DFT results

1. In₂GaN₃ in P-3m1, [0001] axis strained by +1.5%, remaining dimensions unchanged: GFN1-xTB (tight binding) E(ε) − E(0) 1.581 meV/atom, applied uniaxial stress (σ > 0 for tension) 2.414 GPa